DFT results

[r2SCAN] non-crystalline In–Ga–Zn oxide with [In]:[Ga]:[Zn] = 2:3:1, Ga atom (bonded to 4 O; 2.41 Å from the defect) at an O vacancy with one H 3.0 Å away (charge -1; as H on metal; the missing O was bonded to 2 Ga and 1 Zn; the metals nearest to the vacant site are Zn at 1.8 Å, In at 2.0 Å, In at 2.5 Å, Ga at 3.3 Å and Ga at 3.5 Å) (remark: not checked against measurements; a learned potential made the glass; metals trap two of the electrons, and in HSE06 such forms are almost never as stable as charge +1; includes a lasting rearrangement of the glass; without the cell's charged background, about 0.2 eV higher per unit of positive charge; with the core hole its sign may differ): Ga 1s binding energy shift in the initial-state approximation, relative to the Ga mean in the pristine film = 0.16 eV, change in the atom's initial-state Ga 1s binding energy on introducing the defect = 0.12 eV
[r2SCAN] a-Ga-Zn-O (cation ratio Ga:Zn = 1:1), Ga atom (bonded to 4 O; 2.66 Å from the defect) at interstitial H (charge +1; as a hydroxyl; nearest metals Ga at 2.3 Å, Zn at 2.4 Å, Zn at 2.5 Å, Ga at 2.7 Å and Ga at 2.8 Å) (remark: not checked against measurements; a learned potential made the glass; without the cell's charged background, about 0.2 eV higher per unit of positive charge; with the core hole its sign may differ): Ga 1s binding energy shift in the initial-state approximation, relative to the Ga mean in the pristine film = 0.68 eV, change in the atom's initial-state Ga 1s binding energy on introducing the defect = 0.26 eV
[r2SCAN] a-Ga-Zn-O (cation ratio Ga:Zn = 1:2), Ga atom (bonded to 4 O; 3.98 Å from the defect) at an O vacancy with one H 2.1 Å away (charge +1; as H on metal; the missing O was bonded to 3 Ga; the metals nearest to the vacant site are Ga at 1.9 Å, Ga at 2.2 Å, Ga at 2.4 Å, Zn at 2.6 Å and Zn at 2.7 Å) (remark: not checked against measurements; a learned potential made the glass; without the cell's charged background, about 0.2 eV higher per unit of positive charge; with the core hole its sign may differ): Ga 1s binding energy shift in the initial-state approximation, relative to the Ga mean in the pristine film = 0.33 eV, change in the atom's initial-state Ga 1s binding energy on introducing the defect = -0.17 eV
[r2SCAN] a-In-Ga-O (cation ratio In:Ga = 3:1), Ga atom (bonded to 4 O; 3.92 Å from the defect) at an O vacancy (charge 0; the missing O was bonded to 3 In; nearest metals In at 1.6 Å, In at 2.2 Å, In at 2.6 Å, In at 2.8 Å and Ga at 3.0 Å) (remark: not checked against measurements; a learned potential made the glass; with the core hole its sign may differ): Ga 1s binding energy shift in the initial-state approximation, relative to the Ga mean in the pristine film = 0.02 eV, change in the atom's initial-state Ga 1s binding energy on introducing the defect = 0.06 eV
[r2SCAN] non-crystalline In–Ga–Zn oxide with [In]:[Ga]:[Zn] = 1:4:1, Ga atom (bonded to 5 O; 3.28 Å from the defect) at an O vacancy holding one H (charge -1; as H on metal; the missing O was bonded to 1 In, 2 Ga and 1 Zn; nearest metals Ga at 1.7 Å, Zn at 2.1 Å, In at 2.3 Å, Ga at 2.6 Å and Ga at 3.4 Å) (remark: not checked against measurements; a learned potential made the glass; metals trap two of the electrons, and in HSE06 such forms are almost never as stable as charge +1; includes a lasting rearrangement of the glass; without the cell's charged background, about 0.2 eV higher per unit of positive charge; with the core hole its sign may differ): Ga 1s binding energy shift in the initial-state approximation, relative to the Ga mean in the pristine film = -0.02 eV, change in the atom's initial-state Ga 1s binding energy on introducing the defect = 0.06 eV
[r2SCAN] amorphous Ga-Zn oxide (Ga:Zn = 5:1), Ga atom (neighbours O at 1.87, 1.95, 2.00 and 2.02 Å; H at 1.69 Å; nearest metal Ga at 2.99 Å; 1.69 Å from the defect) at an O vacancy holding two H (charge 0; as two H on metals; the missing O was bonded to 2 Ga and 1 Zn; nearest metals Ga at 1.7 Å, Ga at 1.9 Å, Zn at 2.0 Å, Ga at 3.0 Å and Ga at 3.2 Å) (remark: not checked against measurements; a learned potential made the glass; with the core hole its sign may differ): Ga 1s binding energy shift in the initial-state approximation, relative to the Ga mean in the pristine film = -0.14 eV, change in the atom's initial-state Ga 1s binding energy on introducing the defect = -0.13 eV
[r2SCAN] non-crystalline In–Ga–Zn oxide with [In]:[Ga]:[Zn] = 4:1:1, Ga atom (with a share of the trapped electrons; neighbours O at 1.85, 1.86 and 1.94 Å; nearest metal In at 2.70 Å; 1.84 Å from the defect) at an O vacancy holding one H (charge -1; as H on metal; the missing O was bonded to 2 In, 1 Ga and 1 Zn; nearest metals In at 1.7 Å, Ga at 1.8 Å, Zn at 2.3 Å, In at 2.5 Å and Zn at 3.8 Å) (remark: not checked against measurements; a learned potential made the glass; metals trap two of the electrons, and in HSE06 such forms are almost never as stable as charge +1; without the cell's charged background, about 0.2 eV higher per unit of positive charge; with the core hole its sign may differ): Ga 1s binding energy shift in the initial-state approximation, relative to the Ga mean in the pristine film = 0.25 eV, change in the atom's initial-state Ga 1s binding energy on introducing the defect = 0.21 eV
[r2SCAN] Ga2O3 in the amorphous phase, Ga atom (neighbours O at 1.82, 1.85, 1.85 and 1.91 Å; nearest metal Ga at 2.87 Å; 2.93 Å from the defect) at an O vacancy (charge +2; the missing O was bonded to 2 Ga; nearest metals Ga at 2.5 Å, Ga at 2.9 Å, Ga at 3.2 Å, Ga at 3.4 Å and Ga at 3.6 Å) (remark: not checked against measurements; a learned potential made the glass; includes a lasting rearrangement of the glass; without the cell's charged background, about 0.2 eV higher per unit of positive charge; with the core hole its sign may differ): Ga 1s binding energy shift in the initial-state approximation, relative to the Ga mean in the pristine film = 0.70 eV, change in the atom's initial-state Ga 1s binding energy on introducing the defect = 0.83 eV